First-principles data

[MS2] Cd3SSeTe (P3m1): computed widest gap near the Fermi level = 0.282 eV, computed gap between filled and empty levels = 0.282 eV
[HSE] S4Se2Zr3, neutral Va_Se center in a sheet, 27 atoms/cell: computed widest gap near the Fermi level = 1.375 eV, computed gap between filled and empty levels = 0.392 eV, largest spin moment on one atom = 0.200 μB